First-principles data

PdYSr$_2$O$_6$ [Fm-3m, #225] by r2SCAN => net magnetization 0.10 μB per atom